Calculated properties

CaB$_{5}$C in P4mm
functional: PBEsol
ρ: 2.67 g/cm3
electronic DOS g(E$_{F}$): 0.12 per eV per atom